With DFT-HSE06, we obtain for AuSnSb2(100) surface (space group #65) (8.8 Å slab) (remark: doubtful: it includes the strain energy of another functional's geometry) a surface energy γ of 0.5 J/m2.
With DFT-HSE06, we obtain for K2CdGeSe4(100) surface (space group #82) (11.3 Å slab) a surface energy γ of 0.2 J/m2.
With r2SCAN+rVV10+SOC, we obtain for the (11-20) surface of CsScS2 (space group R3m) (17.2 Å film) a surface energy γ of 0.6 J/m2.
With DFT-HSE06, we obtain for SrAgAl2Si(010) surface (space group #44) (8.8 Å slab) (remark: doubtful: it includes the strain energy of another functional's geometry) a surface energy γ of 0.9 J/m2.